First-principles data

crystal & symmetry & case & functional & result \\
\hline
NaLaO$_{2}$ & #166 & on the lattice of LaCuO2 & PBEsol & calculated band gap 1.66 eV \\
AlInSc$_{4}$ & #187 & - & r2SCAN & volume 22.2 Å³/atom \\
CoLaSi$_{3}$ & #107 & - & LDA & density of states within about 0.2 eV of the Fermi level 0.371 states/eV per atom \\
Na$_{2}$K$_{3}$RbAs$_{2}$ & #156 & -3% uniaxial strain along [11-20] & HSE06 & mean transverse strain 0.863 % \\